r2SCAN+rVV10 gives melt-quenched amorphous SiO2-Al2O3 (molar ratio 84.4:15.6) (remark: a learned potential made the glass) a specific heat capacity in the harmonic approximation at 500 K of 0.981 J/g·K and a specific heat capacity in the harmonic approximation at 600 K of 1.04 J/g·K.